1. Ti6C3S2 (C2/m), -1% biaxial strain in the (100) plane: HSEsol volume 12.5 Å³ per atom